Calculated properties

amorphous-phase HfF4, reaction Hf* + 4 F* + 2 C2H6(g) → Hf vacancy + HfF2(C2H5)2(g) + 2 HF(g) at a top Hf atom (originally bonded to 6 F), cell area 1.39 nm²
functional: r²SCAN+rVV10
remark: this method missed its lab check on which materials etch; one site of one small amorphous model
overall ΔE per removed atom: 7.85 eV

amorphous TiO2 with 4.1 OH per nm², carrying the product of Ru(dmbd)(CO)3 → Ru(dmbd)(CO)2* + CO, reaction Ru(dmbd)(CO)2* + H2 → Ru(dmbd)(CO)2(H2) (which leaves the surface), 1.46 nm² cell, gas at 10 Pa
functional: transition-state theory on HSE06-D3(BJ)//r²SCAN+rVV10
remark: not checked against measurements; one patch of a glass that a learned potential made
Arrhenius E_a of the reaction from the adsorbed state at 250 °C: 0.69 eV
log10 of the first-order rate constant for reaction of the adsorbed species, in s⁻¹, at 250 °C: 6.2
log10 of the reverse rate constant in s⁻¹ at 250 °C: 7.8
Arrhenius-form activation energy for release of the gaseous product from the surface at 250 °C: 0.80 eV
base-10 logarithm of the product desorption rate constant in s⁻¹ at 250 °C: 10.2
base-10 logarithm of the reactive sticking coefficient, 250 °C: -5.5

β-Si3N4(0001) with 6.0 NH2 and 6.0 NH per nm², etch step (*N)2(*NH)SiF + H2O(g) → (*N)(*NH)SiF(OH) + *NH (H2O breaking the Si-N back bond (to *N)), 1.50 nm² cell
functional: r²SCAN+rVV10
TS Bader partial charge on the reacting N atom: -2.23 e
TS Bader partial charge on the reacting Si atom: 3.26 e
TS Bader partial charge on the reacting O atom: -1.34 e
TS Bader partial charge on the reacting H atom: 0.51 e

diamond (C), La_C center, in the q = -1 charge state
functional: r²SCAN
distance of the lanthanum atom from its nominal lattice position: 0.00 Å

Ag in Fm-3m, cubic, freestanding 1.42-nm-thick (111)-oriented thin film, 6 ML, T = 300 K, I ∥ [10-1]
functional: PBEsol on rescaled r²SCAN geometries
remark: not checked against measurements
ballistic conductance per unit width G/W: 16.7 G₀/nm
Sharvin conductance per unit cross section G_Sh/A: 0.923 ×10¹⁵ S/m²
ballistic conductance per unit area relative to bulk: 0.998
conductivity ratio σ/σ_bulk assuming equal, constant relaxation times: 0.949

titanium substituted on the Cu sublattice at the symmetric (112)[1-10] tilt grain boundary in θ-CuAl2, GB solute coverage = 1.21 atoms nm⁻²
functional: RPBE
remark: not checked against measurements; may include another fault beside the boundary; a lower structure may exist
energy of segregation from the same kind of site in bulk CuAl2 to the most stable site (negative if bound): -1.15 eV

OsAl in Pm-3m, cubic, one C atom captured by the Al monovacancy, C adjacent to 4 Os and 1 Al, E_f(vacancy) included, reference states: C(diamond) for the solute, pure Al for the removed atom
functional: r²SCAN+rVV10 on rescaled r²SCAN geometries
remark: not checked against measurements
energy of solution ΔE_sol (ZPE not included): 4.10 eV

YZnGe in P63/mmc, hexagonal, r2SCAN-relaxed structure
functional: LAK
⟨v_F⟩: 5.96 ×10⁵ m/s

Al3Ni in Pnma, orthorhombic
functional: PBEsol + Boltzmann transport
remark: the same calculation in r2SCAN missed its lab check
ρ_a(673 K), phonon-limited: 32.8 μΩ·cm
electrical resistivity due to phonon scattering at 673 K, current along b: 26.0 μΩ·cm
phonon-limited electrical resistivity along c at 673 K: 33.3 μΩ·cm
average electrical resistivity over crystal directions at 673 K, phonon scattering only: 30.3 μΩ·cm

SiOCH model surface of methylated a-SiO2 (2.8 Si-CH3/nm², 1.4 OH/nm²), reaction O-[C5H10F3Si]* + Ru(EtCp)2 → O-Ru(EtCp)* + [C5H10F3Si]EtCp (Ru(EtCp)2 = bis(ethylcyclopentadienyl)ruthenium) at a full inhibitor layer of (dimethylamino)dimethyl(3,3,3-trifluoropropyl)silane (bound by SiMe2(C2H4CF3)(NMe2) + H* → SiC5H10F3* + C2H7N; 0.7 per nm²), supercell area of 1.45 nm²
functional: HSE06-D3(BJ)//r²SCAN+rVV10
remark: not checked against measurements; a higher saddle may lie on the way; from a constrained structure, not a true saddle; one patch of a glass that a learned potential made; the slab may have a lower form
ΔE_TS (vs. separated reactants): 2.73 eV
activation energy E_a referenced to the adsorbed state: 3.53 eV

gas-phase dissociative ionization e⁻ + AlBr3(NCMe) → AlBr2(NCMe)⁺ + Br + 2 e⁻, NCMe: acetonitrile
functional: PBE0-D3(BJ)//ωB97X-D3(BJ)
remark: not checked against measurements
thermochemical reaction threshold ΔE(0 K): 10.16 eV

diamond cubic Si in Fd-3m, Au on Si's site next to interstitial F, charge +1, Cs but nearly C3v symmetry, local vibrational mode: the only one found about its light atoms, mainly a stretch of Si-F
functional: PBEsol at r²SCAN's lattice
remark: further local modes may be missing
harmonic vibrational frequency (64-site supercell, single k-point): 768 1/cm

bare α-Al2O3 (0001) substrate, surface O atom (bonded to 5 Al; 2.1 Å below the adsorbate-free surface's top heavy atom) beside reacted trisilylamine (split into H8NSi3 (on Al and O) and H (on Al)), adsorption density 0.73 nm⁻²
functional: PBEsol ΔSCF on r²SCAN+rVV10 geometries
remark: its lab check passed, but had no case like this; other products may be lower
O 1s XPS binding energy referred to the vacuum level of the surface before adsorption and calibrated to a single measured peak: 535.96 eV
O 1s core-level shift with respect to the substrate line: 0.49 eV

amorphous indium zinc oxide with an atomic In:Zn ratio of 2:1, Zn atom (bonded to 4 O; 3.42 Å from the defect) at an O vacancy (charge 0; the missing O was bonded to 3 In; nearest metals In at 1.4 Å, In at 2.1 Å, In at 2.4 Å, In at 3.3 Å and In at 3.3 Å)
functional: HSE06 on r²SCAN geometries
remark: such values missed their lab check; a learned potential made the glass
⁶⁷Zn quadrupole coupling C_Q (eQV_zz/h): 26.0 MHz

CHCCCH2CHCO/Rh(211)
functional: rev-vdW-DF2
minimum bond length from adsorbed-species carbon to surface rhodium: 2.00 Å
minimum bond length from adsorbed-species oxygen to surface rhodium: 2.29 Å
d_max(C-C) within the adsorbate: 1.53 Å
internal C-O bond length of the adsorbate: 1.24 Å

TiN(111) with θ(O) = 1 at the next N sites and θ(H) = 1/3 on top of the O, 3-hexyne adsorbed, supercell area of 0.93 nm²
functional: transition-state theory on optB88-vdW//r²SCAN+rVV10
remark: not checked against measurements
Arrhenius E_a for molecular desorption at 250 °C: 0.87 eV
log10 of the molecular desorption rate constant in s⁻¹ at 150 °C: 6.9
log10 of the molecular desorption rate constant in s⁻¹ at 250 °C: 8.9
log10 of the molecular desorption rate constant in s⁻¹ at 350 °C: 10.2
log10 of the molecular desorption rate constant in s⁻¹ at 450 °C: 11.1

alpha-quartz GeO2 in P3121, Mg on Ge's site
functional: r²SCAN
remark: this charge state isn't settled
nearest-neighbor Mg-O distance (charge state -2): 1.91 Å
off-center distance of the Mg dopant, charge state -2: 0.16 Å

Ge in Fd-3m, cubic, stretched along [221], otherwise unconstrained
functional: RPBE
true stress at 1% tensile strain: 1.12 GPa
true stress at 2.5% tensile strain: 2.66 GPa
true stress at 5% tensile strain: 4.97 GPa
true stress at 7.5% tensile strain: 6.86 GPa
true stress at 10% tensile strain: 8.29 GPa
true stress at 12.5% tensile strain: 9.49 GPa

gas-phase dissociation HfCp(OH)3⁻ → Hf(OH)3⁻ + Cp
functional: ωB97M-V//ωB97X-D3(BJ)
remark: not checked against measurements; the ion is at best metastable
dissociation energy D_0: 2.94 eV

Σ89 (850)[001] symmetric tilt grain boundary in fcc Al
functional: LAK + Landauer transport
remark: the same calculation in r2SCAN missed its lab check
RA product: 0.426 fΩ m²
mean electron reflection probability: 36.7 %
Landauer–Büttiker conductance per unit area: 0.8628 ×10¹⁵ S/m²

acid dissociation [Cu(NH3)3(H2O)2]²⁺ ⇌ [Cu(NH3)3(OH)(H2O)]⁺ + H⁺ in water
functional: r²SCAN-D4/SMD//B3LYP-D4 with 12 explicit outer waters
remark: the same calculation in ωB97M-V/SMD missed its lab check; the method's mean absolute error on like measurements is 2.6 log units
ionisation constant pKa at 25 °C: 6.0

gas-phase dissociative electron attachment e⁻ + GeH2Et → GeH2⁻ + C2H5
functional: B2GP-PLYP-D3(BJ)//ωB97X-D3(BJ)
remark: not checked against measurements
thermochemical reaction threshold ΔE(0 K): 1.00 eV

amorphous InGaZnO4, O atom (bonded to 1 In, 1 Ga and 1 Zn; 3.33 Å from the defect) at an O vacancy holding one H (charge +1; as H on metal; the missing O was bonded to 1 In, 2 Ga and 1 Zn; nearest metals Ga at 1.9 Å, Zn at 2.1 Å, In at 2.3 Å, Ga at 2.5 Å and Ga at 2.9 Å)
functional: HSE06 on r²SCAN geometries
remark: such values missed their lab check; a learned potential made the glass
¹⁷O quadrupole coupling constant (C_Q): 5.48 MHz

aqueous species Zr(C2H4NO2)(OH)4⁻, distorted octahedral, singlet, ligand bound by 1 amine N and 1 carboxyl O; ligand, in any protonation state: glycinate
functional: B3LYP-D4/C-PCM with no outer waters
highest vibrational wavenumber in the harmonic approximation: 3853 1/cm